Simulation summary

Within DFT-HSE06, As substituting for Sb in Hf5Ga2Sb [Fmmm] (1 in 4) is found to have a substitution energy E_sub of -0.46 eV. The point defect Se_Cd in CdSiP2 chalcopyrite (1/10 substitution) was studied in PET-OMat-S (machine-learned potential), where its substitution energy E_sub equals 2.05 eV. Within DFT-PBEsol, the point defect Se_At (2-fold site) in a sheet of LaAt3 (1/24 substitution) is found to have a substitution energy E_sub of 1.19 eV. Au substituting for Ru in WRu12 [Im-3] (1 in 24) was studied in LAK (remark: doubtful: it includes the strain energy of another functional's geometry), where its substitution energy E_sub equals 0.72 eV. Within r²SCAN+SOC, Tl substituting for Al in Sc2AlSi2 [P4/mbm] (1 in 6) is found to have a substitution energy E_sub of 1.34 eV. Ga substituting for Pb (site 2 of 3) in Pb3Sn2HgTe6 [Pm] (1 in 6) was studied in MACE-MPA-0 (machine-learned potential), where its substitution energy E_sub equals 0.46 eV. Within SOGGA11, the point defect Nb_W (7-fold site) in molybdenum tungsten oxide (MoW2O8) [Amm2] (1/6 substitution) is found to have a substitution energy E_sub of -2.15 eV. Within HSE06+D3(BJ), the point defect P_Sb (site 2 of 3) in BiSb3Se4Te2 [P1] (1/9 substitution) is found to have a substitution energy E_sub of 0.84 eV. Within DFT-PBEsol, Ga substituting for Pt (next to 8 Cu and 4 Mo) in Mo3Pt2Cu3 [P-4m2] (1 in 8) is found to have a substitution energy E_sub of 0.62 eV. Within DFT-r2SCAN, Bi substituting for Ti (3-fold site) in Ti2Mo2S7Te [P3m1] (1 in 8) (remark: doubtful: it includes the strain energy of another functional's geometry) is found to have a substitution energy E_sub of 4.59 eV. Within DFT-HSE06, the point defect Ru_Mg in layered hexagonal MgMoN2 (1/8 substitution) (remark: doubtful: it includes the strain energy of another functional's geometry) is found to have a substitution energy E_sub of 4.27 eV. The point defect Ca_Pd in Ta-Pd compound TaPd [P4/nmm] (1/16 substitution) was studied in DFT-r2SCAN, where its substitution energy E_sub equals 3.19 eV. The point defect Si_Sn in tin germanide (SnGe3) [R-3m] (1/8 substitution) was studied in optB88-vdW (remark: doubtful: it includes the strain energy of another functional's geometry), where its substitution energy E_sub equals 0.09 eV. The point defect Pb_Nb (next to 3 C and 3 N) in Nb2MoCN2 [P3m1] (1/8 substitution) was studied in SevenNet-l3i5 (machine-learned potential), where its substitution energy E_sub equals 4.57 eV. The point defect As_Te in Cu2ZnSnSe3Te [Cm] (1/4 substitution) was studied in DFT-r2SCAN, where its substitution energy E_sub equals 0.55 eV. Within DFT-HSE06, Hf substituting for Zr in MgZrAuAg [F-43m] (1 in 8) (remark: doubtful: it includes the strain energy of another functional's geometry) is found to have a substitution energy E_sub of 0.25 eV.